Computed values

crystal, symmetry, system, theory, remark, isotropic ²⁹Si hyperfine parameter A_iso [MHz], ²⁹Si dipolar hyperfine coupling T (A∥ = a_iso + 2T) [MHz]
diamond cubic Si, Fd-3m, "Cd on Si's site, charge -1, spin 1/2, about Cs symmetry, nucleus: Si with 4 Si at 2.35 to 2.36 Å, 3.72 Å from the atom with the most spin", HSE06, sensitive to the k-mesh; the isotropic part lacks core polarization, -18.9, -4.40